Calculated properties

At the DD-PBE0 on HSE06 geometries level, a vacancy–vacancy defect pair (V_Si–V_Si) in diamond cubic Si (charge -1, spin 1/2, about Cs symmetry, nucleus: Si with 4 Si at 2.35 to 2.37 Å, 8.86 Å from the atom with the most spin, mean of 2 alike) (remark: the ground state is unsure; may not be the lowest state of this charge; may be spin-contaminated; not the lowest state that a search found; the isotropic part lacks core polarization) shows a ²⁹Si a_iso of 19.5 MHz and an A_dip(²⁹Si) (A∥ = A_iso + 2A_dip) of 3.06 MHz.

According to harmonic transition-state theory on RPBE//rev-vdW-DF2, the reaction NH* + O* → OH* + N* on Al-terminated Al3Ti(110) has a log10 of the forward rate constant in site⁻¹ s⁻¹ at 200 °C and unit coverages of 2.8, a log10 of the forward rate constant in site⁻¹ s⁻¹ at 300 °C and unit coverages of 4.5, a log10 of the forward rate constant in site⁻¹ s⁻¹ at 400 °C and unit coverages of 5.7 and a log10(k_rev/s⁻¹) at 300 °C, per site at unit coverages of 12.9.

According to PBEsol + Landauer transport, a twin boundary on the (31-44) plane of hcp Re (remark: the same calculation in r2SCAN missed its lab check) has an AR of 1.22 fΩ m², a mean electron reflectance of 60.6 % and an area-normalised Landauer conductance, G/A of 0.4958 ×10¹⁵ S/m².

At the PBEsol at r2SCAN's lattice level, interstitial N in wurtzite GaN in P63mc (charge +2, C1 but nearly Cs symmetry, local vibrational mode: the 3rd highest of 3, an asymmetric Ga-N-Ga stretch, in a phonon gap) (remark: its lab check passed, but had no case like this) shows a vibrational frequency in the harmonic approximation of 399 cm⁻¹.

At the harmonic transition-state theory on rev-vdW-DF2 level, the reaction CH2CC* + O* → CHCC* + OH* on Rh(211) (remark: this method missed its lab check on barriers) shows a log10 of the forward rate constant in site⁻¹ s⁻¹ at 200 °C and unit coverages of 1.1, a log10 of the forward rate constant in site⁻¹ s⁻¹ at 300 °C and unit coverages of 3.2, a log10 of the forward rate constant in site⁻¹ s⁻¹ at 400 °C and unit coverages of 4.6 and a log10(k_rev/s⁻¹) at 300 °C, per site at unit coverages of 4.1.

At the HSE06 on r2SCAN geometries level, an In atom (neighbours O at 2.02, 2.08, 2.08, 2.11 and 2.31 Å; nearest metal Ga at 3.05 Å; 4.03 Å from the defect) at an O vacancy (charge +1; the missing O was bonded to 2 In, 1 Ga and 1 Zn; nearest metals Ga at 1.6 Å, In at 2.2 Å, In at 2.3 Å, Zn at 2.6 Å and Ga at 3.2 Å) in amorphous InGaZnO_x (In/Ga/Zn molar ratio 3/1/1) (remark: not checked against measurements; a learned potential made the glass; the structure isn't a minimum in HSE06; it may ionize in a larger cell; this method's Ga and In couplings were 30 to 70% too small in two measured radicals; the isotropic part lacks core polarization; this form is never the stable one in HSE06) shows an isotropic hyperfine parameter a for In-115 of 76.3 MHz, a smallest-magnitude principal value of the ¹¹⁵In hyperfine tensor of 75.2 MHz, an intermediate-magnitude principal value of the ¹¹⁵In hyperfine tensor of 76.1 MHz and a ¹¹⁵In hyperfine coupling tensor principal component (largest in magnitude) of 77.8 MHz.

According to r2SCAN+rVV10, one Xe atom in amorphous SiO2 (OH/Si = 1/6, modeled as Si36O75H6) (transition state at the bottleneck of one cell, ring of 10 Si and 10 O atoms, centered 1.85 Å from the nearest atom of the unperturbed glass, shortest contact Xe–H 2.86 Å) (remark: the glass is a bond-switching model) has a Xe Bader charge of 0.06 e, a max. atomic displ. (host atoms) of 1.70 angstrom and a glass-network distortion energy ΔE_dist of 1.85 eV.

According to DFT-PBEsol, D019 La3Al (after r2SCAN structural relaxation) has a Sharvin conductance per unit area through the (0001) plane of 0.401 ×10¹⁵ S/m², a Sharvin conductance per unit area through the (10-10) plane of 0.532 ×10¹⁵ S/m², a Sharvin conductance per unit area through the (11-20) plane of 0.531 ×10¹⁵ S/m² and a Sharvin conductance per unit area through the (10-11) plane of 0.486 ×10¹⁵ S/m².

According to optB88-vdW//r2SCAN+rVV10, tetrakis(dimethylamido)hafnium adsorbed on a full inhibitor layer of iodoethane (bound by EtI → C2H4* + I* + ½ H2; 2.5 per nm²) on bare Ru(0001) surface (cell footprint 1.57 nm²) (remark: not checked against measurements) has an adsorption energy for molecular (undissociated) adsorption, negative if favorable of -1.08 eV.

According to PBEsol on r2SCAN+rVV10 geometries, rutile TiO2 with 1 Ti replaced by Zr in a supercell of 8 formula units (pseudomorphic (101) film on MoO2, P1 symmetry, referred to the ideal rutile axes) (remark: this method missed its lab check; for one orientation of the dopants) has an aa component of the electronic dielectric tensor of 6.18, a b-axis optical permittivity of 6.45 and a c-axis electronic dielectric constant of 7.96.

According to B2GP-PLYP-D3(BJ)//ωB97X-D3(BJ), the gas-phase dissociation RhCp(CO)(PH3) → RhCp(PH3) + CO (remark: not checked against measurements; a ground state's spin is unsure) has a 0 K bond dissociation energy of 2.87 eV.

At the HSE06 on r2SCAN geometries level, a Ga atom (bonded to 4 O; 3.04 Å from the defect) at an O vacancy (charge +2; the missing O was bonded to 1 In, 2 Ga and 1 Zn; nearest metals Ga at 2.1 Å, Ga at 2.2 Å, In at 2.7 Å, Ga at 3.0 Å and Zn at 3.1 Å) in amorphous In-Ga-Zn oxide (In:Ga:Zn = 2:1:1) (remark: such values missed their lab check; a learned potential made the glass; includes a lasting rearrangement of the glass) shows a quadrupole interaction constant C_Q of the ⁷¹Ga nucleus of 23.0 MHz.